Computed values

(102)-oriented RuThAsO surface (P4/nmm, #129) / DFT-r2SCAN / surface energy: 1.29 J/m2
TiHfSc (P-6m2, #187) / DFT-r2SCAN / largest atomic moment: 0.60 μB / magnetisation: 0.00 T / size of the spin polarisation at Fermi level: 0.00 % / lead of parallel spins over the best other order: -9 meV per magnetic atom
(01-12)-oriented NbNOF6 surface (R3, #146) / r2SCAN+rVV10 / surface energy: 0.11 J/m2
CoCu2Ga2 (I4/mmm), (112) surface / DFT-r2SCAN / work function: 4.59 eV
Sr5CaSn2Se4S4 (Cm) / r2SCAN+rVV10 / shear modulus: 26 GPa / Young's modulus: 66 GPa
CuLiTe (I-4c2, #120), temperature: 600, bands: hse06, doping: 21 / Boltzmann transport at a constant relaxation time (r2SCAN's bands fitted to HSE06's, without spin-orbit coupling) / Seebeck coefficient with 10²¹ holes per cm³ at 600 K from the bands alone: 94 μV/K / conductivity mass with 10²¹ holes per cm³ at 600 K: 0.58 mₑ / complexity factor with 10²¹ holes per cm³ at 600 K: 4.9 / peak power factor with holes at 600 K for 10 fs: 47.7 μW/(cm K²) / peak power factor with holes at 600 K for 10 fs along the best axis: 51.1 μW/(cm K²) / ratio of the best axis's peak power factor with holes at 600 K to the worst axis's at that doping: 1.1
Nb12Ta6Bi4O13 (P4/mmm, #123), temperature: 1600 / PET-OMat, by classical dynamics at 300 K / linear thermal expansion at 300 K in dynamics under a universal potential: 7.9 10⁻⁶/K
Pd6PH2 (Cmcm, #63) / DFT-r2SCAN / density: 10.22 g/cm³ / energy above competing phases: 74 meV/atom / cohesive energy: 3.84 eV/atom / states at Fermi level: 0.35 per eV per atom
(0001)-oriented Rh3AlCo2Se2S6 surface (R-3m, #166) / r2SCAN+rVV10 / surface energy: 1.08 J/m2
TlSrSn2O6 (Fm-3m) / r2SCAN+rVV10 / spin polarisation of the current, negative for the minority spin: 0.00 % / root-mean-square Fermi velocity: 4.20 10⁵ m/s / lowest plasma frequency of any direction: 2.54 eV / resistivity times mean free path: 34.0 10⁻¹⁶ Ω m² / resistivity times mean free path, along the best axis: 34.0 10⁻¹⁶ Ω m² / resistivity times mean free path, along the worst axis: 34.0 10⁻¹⁶ Ω m²
Fe4Ni3Cu (I4/mmm) / DFT-r2SCAN / volume: 11.3 Å³/atom
CdCl2-type CdBr2 / r2SCAN+rVV10 / net moment: 0.00 μB/atom
NbGaSi (Fdd2), (010) surface / DFT-r2SCAN / surface energy: 1.93 J/m2
SnIn2ZnO6 (R3, #146) / DFT-HSE06 / calculated least direct gap: 3.02 eV / density: 7.05 g/cm³
Ru16Ge7Si9 (R3, #146), temperature: 600, bands: hse06 / Boltzmann transport with scattering in proportion to the density of states (r2SCAN's bands fitted to HSE06's, with spin-orbit coupling) / Seebeck coefficient without doping at 600 K, with scattering in proportion to the density of states: 359 μV/K
(001)-oriented Ge2Si2IBr surface (P2/m, #10) / r2SCAN+rVV10 / surface energy: 0.13 J/m2
Nb2Zr2C3O (R-3m, #166) / DFT-r2SCAN / logarithmic mean energy of the phonons that couple: 24.5 meV / London penetration depth without defects in r2SCAN: 53 nm / coherence length without defects in r2SCAN: 47 nm / spread of the superconducting gap over the Fermi surface in r2SCAN: 33 % / product of λ and the phonons' mean square energy in r2SCAN: 964 meV²
MoIn6O12 (R-3, #148), temperature: 900, bands: hse06, carriers: electrons, doping: 19 / phonons at Γ and the response to a field (r2SCAN) / static permittivity, as AMSET was given it: 73.6 / polar phonon's effective energy: 58 meV
Bi2Ac4O3 (P4_2/nnm, #134) / r2SCAN+rVV10 / density: 9.19 g/cm³ / energy above competing phases: 47 meV/atom / cohesive energy: 5.78 eV/atom / states at Fermi level: 0.41 per eV per atom
PrBO3 (Pnma, #62), temperature: 1600 / PET-OMat corrected by r2SCAN / difference between the largest and the smallest expansion along the cell's axes, from 300 K to 1600 K, in dynamics under a potential corrected by DFT: 17.6 10⁻⁶/K
TaScLaBaO6 (F-43m, #216) / G0W0 from r2SCAN / narrowing of the bands at the Fermi level by G0W0 from r2SCAN: -60 % / occupied bandwidth by G0W0 from r2SCAN: 0.79 eV / quasiparticle weight Z at the Fermi level by G0W0 from r2SCAN: 0.44
SiBC2 (P-4m2, #115) / DFT-r2SCAN / root-mean-square Fermi velocity: 6.98 10⁵ m/s / plasma frequency along a: 6.91 eV / plasma frequency along b: 6.91 eV / plasma frequency along c: 5.58 eV
Ga2ZnKP3 (Ama2, #40), temperature: 300 / DFT-HSE06 / lattice thermal conductivity along c at 300 K by the Boltzmann equation in HSE06: 1.74 W/(m K)
Y3CoO6 (R-3), temperature: 300 / Boltzmann equation in PET-MAD, on a structure that the potential relaxed and DFT didn't / share of the lattice thermal conductivity that is tunnelling between modes at 300 K by the Boltzmann equation in a learned potential: 4.03 % / share of the heat-carrying phonons' scattering that is by four-phonon collisions at 300 K by the Boltzmann equation in a learned potential: 2.1 % / free path beyond which half of the heat is carried at 300 K by the Boltzmann equation in a learned potential: 77.7 nm / lattice thermal conductivity along a at 300 K by the Boltzmann equation in a learned potential: 11.09 W/(m K) / lattice thermal conductivity along b at 300 K by the Boltzmann equation in a learned potential: 11.09 W/(m K) / lattice thermal conductivity along c at 300 K by the Boltzmann equation in a learned potential: 8.30 W/(m K)